Computed values

We ran GGA-PBEsol on the band of the As-H stretch of AsH2 bonded to Ge (the higher in wavenumber of 2 such; one mode per cell) at the reacting site after the step AsH3(g) → AsH2* + H* (at neighbouring atoms of two dimers in one row (bare Ge and bare Ge)) on clean, 2×1-reconstructed (001) face of silicon (cell covering 2.4 square nanometres) (remark: not checked against measurements; the product may have lower forms; rough, from few k-points) and found that its sum of the two in-plane components of the infrared intensity per cell is 35 km/mol. When the band of the O-H stretch of OH bonded to Hf (the 2nd highest in wavenumber of 3 such; one mode per cell) at the reacting site before the step Hf-O-H* + HfCl4 → Hf-O-HfCl3* + HCl (earlier: HfCl4 binds at O-H and loses Cl as HCl, then H2O replaces the grafted group's Cl with OH, releasing HCl (three times)) on (101)-oriented alpha-cristobalite SiO₂ with 4.9 Q3 Si-OH surface sites per nm² (cell covering 1.6 square nanometres) is calculated with rev-vdW-DF2 (remark: not checked against measurements), the IR intensity per cell from the dynamic dipole normal to the surface is 0.6 km/mol.